Computed values

Q: What does HSE06+D3(BJ) give for an As-for-S substitution (As(S)) (site 2 of 3) in triclinic Pt4S3Se4Te (space group P1) (1 of 6 replaced)?
A: The substitution energy is 0.2 eV.

Task: estimate the DFT (PBEsol) result for a Te-for-As substitution (Te(As)) in tetragonal AgIn2AsS2 (space group I-4m2) (1 of 5 replaced).
Answer: substitution energy 0.5 eV

Task: estimate the DFT (r2SCAN) result for a Cd-for-Zn substitution (Cd(Zn)) in rhombohedral ZnIn2SiO6 (space group R-3) (1 of 4 replaced).
Answer: substitution energy 1.1 eV

Task: estimate the r2SCAN+SOC result for a Sn-for-Al substitution (Sn(Al)) in hexagonal PtZn2Al (space group P63/mmc) (1 of 8 replaced).
Answer: substitution energy 1.4 eV

Q: What does hybrid DFT (HSE06) give for Co substituting for Si in VSi2 (space group P3212) (1 in 18)?
A: The substitution energy is 2.1 eV.

Task: estimate the PET-OMat-S (machine-learned potential) result for a C-for-N substitution (C(N)) (site 2 of 3) in monoclinic Ga2AlN3 (space group Cc) (1 of 24 replaced).
Answer: substitution energy 3.2 eV

Task: estimate the MACE-MPA-0 (machine-learned potential) result for Al substituting for Zn (site 3 of 3) in CdZn6O7 (space group Imm2) (1 in 12).
Answer: substitution energy -3.3 eV

Task: estimate the PET-MAD-S 1.6 (machine-learned potential) result for a Ba-for-La substitution (Ba(La)) in hexagonal LaIr (space group P63/mmc) (1 of 16 replaced).
Answer: substitution energy 1.7 eV